Task: estimate the WC result for tetragonal VAgAl₂ (P4/mmm, no. 123) (remark: doubtful: it includes the strain energy of another functional's geometry).
Answer: formation energy from the elements -0.16 eV per atom

Q: What does DFT-r2SCAN give for the rhombohedral Ba₂NF (101̄0) surface (R3̄m, no. 166) (5.7 Å film)?
A: The average nearest-neighbor distance is 2.528 Å, the z_max − z_min of the slab's atomic positions is 4.767 Å and the shortest interatomic distance is 2.316 Å.

Q: What does DFT-r2SCAN give for tetragonal KNaSmNbO₅ (P4/nmm, no. 129)?
A: The highest spin magnetic moment among all atomic sites is 4.882 μB.

Task: estimate the r²SCAN+SOC result for the orthorhombic RbAlS₂ (110) surface (Ama2, no. 40) (7.8 Å film) (remark: doubtful: it includes the strain energy of another functional's geometry).
Answer: γ_surf 0.59 J/m^2

Task: estimate the DFT-PBEsol result for monoclinic CuCdAlS₃ (Cm, no. 8) (remark: doubtful).
Answer: direction-averaged hole mass m_h (harmonic mean) 0.445 m₀

Q: What does DFT-r2SCAN give for the monoclinic AuAsO₃ (100) surface (C2/m, no. 12) (9.7 Å film)?
A: The average nearest-neighbor distance is 1.845 Å, the z_max − z_min of the slab's atomic positions is 8.806 Å and the shortest interatomic distance is 1.683 Å.

Task: estimate the DFT-r2SCAN result for CaAgCuSi2 (I-4m2).
Answer: formation energy from the elements -0.33 eV per atom

Q: What does DFT-PBEsol give for V substituting for Hf in HfSiO4 (I41/amd) (25% V) (remark: doubtful)?
A: The calculated largest energy gap near the Fermi level is 1.278 eV.
In the lab, undoped HfSiO4 (amorphous) shows a band gap of 6.0 eV.